First-principles data

TiNbFe4 [F-43m], Co substituting for Fe, 1 in 16 | LDA | density of states within about 0.4 eV of the Fermi level 1.465 states/eV per atom | spin polarisation near the Fermi level -10.80 %
LaAg8Te6 [#148] | PBEsol | density of states within about 0.4 eV of the Fermi level 0.366 states/eV per atom | shear modulus (Hill average) 12.24 GPa | Young's modulus (Hill average) 32.72 GPa | elastic constant C11 56.39 GPa | elastic constant C12 33.21 GPa | elastic constant C13 17.93 GPa
Ti2Pt2Pd [P4/mbm] | SCAN+rVV10 | density of states within about 0.4 eV of the Fermi level 0.564 states/eV per atom
Y2Ir3Ga [#166], neutral Y vacancy defect, 24-atom host supercell | HSE06 (remark: doubtful: the average over energy may be far from the value at the Fermi level itself, and can even change the other way) | density of states within about 0.4 eV of the Fermi level 0.480 states/eV per atom